HSE06 gives a defect pair of a N atom occupying an O lattice site and a C atom occupying an Al lattice site in corundum (aluminum(III) oxide) (charge +1, spin 1/2, about C1 symmetry, nucleus: Al with 5 O at 1.84 to 1.97 Å and 1 N at 2.05 Å, 2.05 Å from the atom with the most spin) (remark: this charge is never the stable one; the isotropic part lacks core polarization) an a_iso(²⁷Al) of -12.8 MHz and a b(²⁷Al) = (A∥ − A_iso)/2 of 1.32 MHz.
PBEsol on HSE06 geometries predicts that a nitrogen–aluminum divacancy in aluminium nitride (AlN) (charge -1, spin 1/2, about Cs symmetry, nucleus: Al with 3 N at 1.84 to 1.85 Å, with the most spin, mean of 2 alike) (remark: the isotropic part lacks core polarization) has an a_iso(²⁷Al) of 119 MHz and a b(²⁷Al) = (A∥ − A_iso)/2 of 15.8 MHz.